Calculated properties

We ran DFT-r2SCAN on the Ca-La-Co-Ni compound Ca<sub>2</sub>La<sub>4</sub>Co<sub>3</sub>Ni (Cm, no. 8) and found that its mean distance from Ni to its 9 nearest neighbours is 2.920 Å and its mean distance from Co to its 9 nearest neighbours is 2.899 Å.